Computed values

dissociation of the IrO(1,5-cyclooctadiene) adsorbate into Ir(1,5-cyclooctadiene)* and O* on Ir(100), cod: 1,5-cyclooctadiene | harmonic transition-state theory on rev-vdW-DF2 (remark: this method missed its lab check on barriers) | log10(kf/s⁻¹) at 200 °C: 9.2 | log10(kf/s⁻¹) at 300 °C: 9.9 | log10(kf/s⁻¹) at 400 °C: 10.4 | log10 of the site-normalized backward rate constant in s⁻¹ at unit coverages, 300 °C: 5.7
formation of cyclo[CCHCHCHCH]* and CO* from cyclo[C(CO)CHCHCHCH]* on the Rh(100) facet | harmonic transition-state theory on RPBE//rev-vdW-DF2 | log10(kf/s⁻¹) at 200 °C: 5.5 | log10(kf/s⁻¹) at 300 °C: 7.0 | log10(kf/s⁻¹) at 400 °C: 8.0 | log10 of the site-normalized backward rate constant in s⁻¹ at unit coverages, 300 °C: 4.6 | log10 of the reaction probability per incident gas molecule at 300 °C: 0.0